DFT results

According to HISS, In_{Si} in diamond cubic Si (net magnetization 1 μB (q = 0), 0 μB (q = -1)) (remark: such values missed their lab check) has a vertical photoluminescence energy for electron capture at charge 0 of 1.04 eV and a vertical photoionisation energy for hole release from charge state 0 of 0.38 eV.

At the r2SCAN+rVV10 level, the reaction Si-H + NH3 → Si-NH2 + H2 of one molecule with one Si-H bond in amorphous Si44N62H26 (a model of SiN:H at 20 at.% H concentration) (3-bond average, typical sites) (remark: barely checked against measurements; the glass is a bond-switching model; probably about 0.2 eV too low, to judge by coupled cluster on molecules) shows a ΔE‡ relative to the molecule's lowest minimum beside the bond of 2.21 eV.

At the CCSD(T)//ωB97X-D3(BJ) level, the gas-phase DEA channel AlCl(OH) + e⁻ → AlCl + OH⁻ (remark: not checked against measurements) shows a 0 K thermochemical threshold energy of 1.62 eV.

According to r2SCAN+rVV10, wurtzite ZnO(0001), hydroxylated at 5.6 bridging OH per nm², with F substituted for 0.9 OH per nm² (in-plane supercell area: 1.08 nm2) (remark: from a provisional projection; the polar slab has an unscreened field) has a pre-modification mean ICOHP of the back bonds to O that survive, at surface Zn that becomes bonded to 1 added F of -1.87 eV and a mean ICOHP of remaining zinc–oxygen back bonds after the modification at surface Zn attached to 1 added F of -1.72 eV.

At the HSE06 at r2SCAN's lattice level, the Y_{Zr}-H_{i} complex in ordered Hf0.5Zr0.5O2 (space group Pc) (polar orthorhombic phase, Hf and Zr in alternate (001) planes, charge -2, C1 symmetry, local vibrational mode: the 3rd highest of 3) shows a harmonic wavenumber for a supercell of 96 lattice sites with single-k-point sampling of 1112 cm-1.

At the HSE06 (partly with r2SCAN force constants) + T-matrix and Boltzmann transport level, Mg_{Si} in β-Si3N4 (charge state -2, free-carrier scattering neglected, defect concentration 1 × 10²⁰ cm⁻³, directionally averaged) (remark: the same calculation in r2SCAN missed its lab check on dopants that give free carriers; the defect's scattering is probably a little low; this method makes the pure crystal's conductivity far too high; a defect's relative effect may be much too large) shows a phonon thermal conductivity degradation (T = 300 K) of 48 %.

According to HSE06 on r2SCAN+rVV10 geometries, Y-doped rocksalt Ga0.75Sc0.25N with 12.5% of the cation sites substituted (fully relaxed, single Ga30Sc12Y6N48 SQS) (remark: the same calculation in r2SCAN+rVV10 missed its lab check) has a relative energy with respect to the wurtzite phase of 407.3 meV per formula unit.

According to harmonic transition-state theory on RPBE//rev-vdW-DF2, the reaction cyclo[CH(SiH)CHCHCHCH]* → cyclo[CH(Si)CHCHCHCH]* + H* on Si-terminated NbSi2(10-12) has a lg(k_fwd/s⁻¹) at 200 °C of 13.0, a lg(k_fwd/s⁻¹) at 300 °C of 13.1, a lg(k_fwd/s⁻¹) at 400 °C of 13.1 and a lg(k_rev/s⁻¹) at 300 °C, site-normalised, unit coverages of 9.7.

According to DFT-PBEsol, a lone Ru adatom on the Ti-alloyed Cu(100) surface, with Ti in 25% of top-layer sites (remark: the same calculation in r2SCAN+rVV10 missed its lab check on metal adatoms; the added element's arrangement is assumed; one such structure, met by chance) has an adsorption energy relative to the gas-phase atom after incorporation into or restructuring of the surface of -6.955 eV.

According to LC-ωPBE-D3(BJ)/SMD//B3LYP-D4 with no outer waters, the aqueous conversion of [GaF2(OH)(H2O)3] (octahedral, singlet) to [GaF2(OH)(H2O)] (tetrahedral, singlet) (reaction balanced with liquid water) (remark: not checked against measurements) has a ΔG⦵ at 25 °C of -15.2 kJ mol⁻¹.

According to ωB97M-V/SMD//B3LYP-D4, the aqueous cleavage of the Si-O bond of Si(CH2NH2)(OH)2-OSiH3 (a cluster model of a low-k film or a silane's monolayer) by F⁻ (3 extra explicit H2O, [etchant] = 1 M, associative pathway) (remark: this method missed its lab check) has a Δ‡G at 25 °C (greatest increase from the reactants or any preceding local minimum) of 42.7 kJ mol⁻¹, a common logarithm of the transition-state theory (TST) rate per bond per second in 1 molar etchant at 25 °C of 5.3 and a decimal logarithm of the second-order Eyring rate coefficient per bond in dm³ mol⁻¹ s⁻¹ at 25 °C and infinite dilution of 6.1.

According to r2SCAN+rVV10, bis(ethylcyclopentadienyl)ruthenium adsorbed on a full inhibitor layer of ethanol (bound by EtOH + OH* → C2H5O* + H2O; 4.7 per nm²) on amorphous Ta2O5 with 4.7 OH per 100 Å² of surface (1.27 nm² periodic slab model) (remark: one patch of a glass that a learned potential made; the slab has a lower form) has a closest-contact distance r_min from adsorbate H to inhibitor H of 2.27 Å, a vertical position of the precursor's Ru atom relative to the topmost non-hydrogen atom of the unperturbed layer, positive above of 2.0 Å and a Q_Bader(adsorbate) of 0.01 e.

According to r2SCAN+rVV10, polar orthorhombic (Pca21) HfO2 with Al on 6.25% of the cation sites, compensating vacancies on 1.56% of the O sites and uncompensated vacancies on 1.56% of the O sites (stress-free, one quasi-random Hf30Al2O62 cell, single domain, axis 1 the long one and 3 along the polarization as counted from fluorite) (remark: not checked against measurements) has an elastic constant C11 of 350 GPa, an elastic constant C22 of 397 GPa, an elastic constant C33 of 396 GPa, an elastic constant C23 of 132 GPa, an elastic constant C13 of 102 GPa and an elastic constant C12 of 138 GPa.

At the HSE06 on r2SCAN geometries level, an O atom (neighbours Ga at 1.81 Å (which has 4 O), Zn at 1.91 Å (4 O), Zn at 1.94 Å (4 O); 3.72 Å from the defect) at an O vacancy holding one H (charge +1; as H on metal; the missing O was bonded to 2 Ga and 1 Zn; nearest metals Ga at 1.7 Å, Zn at 2.9 Å, Ga at 3.0 Å, Zn at 3.4 Å and Zn at 3.4 Å) in gallium zinc oxide (amorphous, 1 Ga per 2 Zn) (remark: such values missed their lab check; a learned potential made the glass) shows a ¹⁷O quadrupolar coupling constant C_Q of 6.16 MHz and an electric field gradient asymmetry parameter of 0.25.

At the ωB97M-V//r2SCAN+rVV10 level, bis(ethylcyclopentadienyl)ruthenium adsorbed on a full inhibitor layer of CF3COOH (bound by CF3COOH + OH* → C2O2F3* + H2O; 3.4 per nm²) on amorphous SiO2 with 4.1 OH per nm² (1.45 nm² cell) (remark: not checked against measurements; crowded by its periodic images; one patch of a glass that a learned potential made; the slab has a lower form) shows a molecular ΔE_ads (negative for binding) of -0.76 eV.

According to DFT-r2SCAN, a Zn atom (bonded to 4 O; 2.61 Å from the defect) at interstitial H (charge +1; as a hydroxyl; nearest metals Ga at 2.5 Å, Zn at 2.5 Å, Zn at 2.5 Å, Zn at 2.6 Å and Ga at 3.0 Å) in InGaZnO4 (amorphous) (remark: such values missed their lab check; a learned potential made the glass) has a C_Q(⁶⁷Zn) of 30.2 MHz and an electric field gradient asymmetry parameter of 0.62.

According to LC-ωPBE-D3(BJ)/SMD//B3LYP-D4, the aqueous cleavage of the B-N bond of B(NH2)(OH)-NHB(NH2)2 (a cluster model of boron nitride) by OH⁻ (3 further explicit waters, etchant at 1 mol/L, associative path) (remark: this method missed its lab check) has a complexation free energy at 25 °C (reactant complex minus separated reactants) of 30.0 kJ mol⁻¹, an activation free energy from the separated reactants to the first transition state (B–O bond formation) at 25 °C of 90.2 kJ mol⁻¹, a G(first intermediate, adduct) − G(separated reactants) at 25 °C of 45.9 kJ mol⁻¹, a ΔG(separated reactants → TS2) at 25 °C (H transfer) of 60.5 kJ mol⁻¹, a Gibbs energy ΔG of the 2nd intermediate (addition complex) relative to the infinitely separated reactants at 25 °C of 51.8 kJ mol⁻¹ and a ΔG‡ for B-N bond cleavage via TS3 measured from the separated reactants at 25 °C of 57.7 kJ mol⁻¹.

According to DFT-r2SCAN, LiNbO3 (space group R3c) (LiNbO3-type structure, in tension along [10-10], other stresses relaxed) (remark: this method missed its lab check; the functionals may not fail in the same way) has an ideal tensile strength (ITS, first local maximum in true stress) of 9.91 GPa and a theoretical strength as a fraction of the modulus of elasticity E of 0.056.

According to DFT-HSE06, interstitial H near the interface of nitrided SiO2 on 4H-SiC(11-20) (3.8 Å into the amorphous SiO2 from interface 2, bonded to 1 N at charge +1, bonded to 1 Si at charge -1, Fermi level at the VBM of 4H-SiC, against H2 molecules) (remark: one site in one model; its depth differs with its charge; not checked against measurements) has a formation energy, charge state +1 of -1.38 eV.

According to DFT-HSE06, Pd4Nb5P4 (space group I4/m) (r2SCAN-optimized geometry) has a ρ₀λ product along a (constant mean free path approximation) of 25.5 ×10⁻¹⁶ Ω m², a ρ₀λ product along c (constant mean free path approximation) of 22.3 ×10⁻¹⁶ Ω m² and a ρλ (constant λ, from direction-averaged σ) of 24.4 ×10⁻¹⁶ Ω m².

At the r2SCAN+rVV10 level, a 2-atom Au cluster on bare NiSi(010), in the setting Pnma, whose b is the shortest axis (lowest form found, including any reaction with the surface) (remark: may include a change of the surface itself; it reacts with the surface, and a lower structure may well be missing; the thin slab distorts; the surface is metastable, as it has a lower form) shows a minimum Au-Au interatomic distance in the cluster of 2.93 Å, a d_min(Si_surf) of 2.39 Å, a cluster net charge from Bader analysis of -1.21 e, a μ_spin(cluster), Hirshfeld of 0.0 μ_B and an E_adh (vs. isolated cluster at its as-adsorbed geometry, positive if bound) of 6.36 eV.

At the r2SCAN+rVV10 level, SiMe3(NHSiMe3) adsorbed on bare α-Al2O3(0001) (coverage 0.73 per nm², intact) (remark: not checked against measurements) shows an adsorption energy E_ads (negative = exothermic) of -1.92 eV.

At the ωB97M-V//ωB97X-D3(BJ) level, gaseous HfOCl (name: chlorooxohafnium) shows a contribution of hafnium 6s atomic orbitals to the molecular orbital that loses an electron on vertical ionization of 63 %, a contribution of hafnium 5d atomic orbitals to the molecular orbital that loses an electron on vertical ionization of 23 %, a hole-orbital weight outside the occupied free-atom shells (vertical ionization) of 10 % and a hole-orbital RMS radius (vertical ionisation) of 1.8 Å.

At the DFT-PBEsol level, interfacial Mo in the Ru(0001)/Ti-TiN(111) coincidence interface (Ti-terminated TiN) (one solute per 1.01 nm² of interface, lattice-matched at 16:13 surface cells with a 13.9° twist, mismatch strain of 0.3% and 0.3% taken up by TiN) (remark: the same calculation in r2SCAN missed its lab check; an idealized interface, with no sites tried inside the TiN; the conductor would break within itself first) shows a Δ(2γ_int) per solute atom in the Rice-Wang model, solute on the Ru fracture surface (negative = embrittling) of -0.27 eV.

At the optB88-vdW//rev-vdW-DF2 level, HN(CH3)2* → CH3NHCH2* + H* on Mo(110) (remark: the same calculation in rev-vdW-DF2 missed its lab check) shows an activation energy from the adsorbed reactant of 0.70 eV and a TS energy vs. gas-phase reactant of -0.65 eV.

At the DFT-PBEsol level, the Σ73 (661)[1-10] symmetric tilt grain boundary in fcc Al (remark: the same calculation in r2SCAN missed its lab check) shows a GB energy of 0.416 J/m².

At the DFT-HSE06 level, the C_{Si}-H_{i} complex in 4H-SiC (4H polytype, charge 0, spin 1/2, on the hexagonal site of Si, about Cs symmetry, nucleus: Si with 4 C at 1.88 to 1.94 Å, 3.05 Å from the atom with the most spin, mean of 2 alike) (remark: the isotropic part lacks core polarization) shows a ²⁹Si principal hyperfine coupling constant (smallest in magnitude) of -20.5 MHz, a middle principal silicon-29 HFC value by magnitude of -21.3 MHz and a ²⁹Si principal hyperfine coupling constant of largest magnitude of -25.9 MHz.

According to DFT-PBEsol, Mo_{Al} in wurtzite AlN (q = +3) (remark: from a small supercell, whose images affect the defect strongly) has a d(Mo–N) for the 3 closest N atoms of 1.86 Å, a radial force constant k_r between Mo and each of its 3 nearest N neighbours of 20.9 eV/Å², a d(Mo–N) for the 4th nearest N atom of 1.87 Å and a Mo–N stretching force constant for the 4th nearest N atom of 19.3 eV/Å².

According to rev-vdW-DF2, dissociation of adsorbed NHNH into 2 adsorbed NH on Ru(10-15) (remark: not checked against measurements) has a surface reaction energy ΔE, each adsorbate in its own cell of -1.46 eV.

According to DFT-HSE06, an O vacancy holding two H (charge +1; as H2; the missing O was bonded to 3 Ga; nearest metals Ga at 1.7 Å, Ga at 2.6 Å, Ga at 2.8 Å, Ga at 2.9 Å and Ga at 3.4 Å) in amorphous Ga-Zn oxide (Ga:Zn = 5:1) (remark: not checked against measurements; a learned potential made the glass) has an energy relative to the average of the two neighboring charge states (positive if this form is never stable) of 1.34 eV.

At the RPBE level, C diffusion along the Σ5 (001) twist grain boundary in fcc Rh (remark: the same calculation in r2SCAN missed its lab check) shows an energy of the segregated solute minus that at its most stable site in bulk Rh of -0.46 eV.

According to harmonic transition-state theory on RPBE//rev-vdW-DF2, CH3CH(CH3)O* → CH3C(CH3)O* + H* on W(110) has a lg(k_fwd/s⁻¹) at 200 °C of 3.9, a lg(k_fwd/s⁻¹) at 300 °C of 5.5, a lg(k_fwd/s⁻¹) at 400 °C of 6.6 and a lg(k_rev/s⁻¹) at 300 °C, site-normalised, unit coverages of 4.8.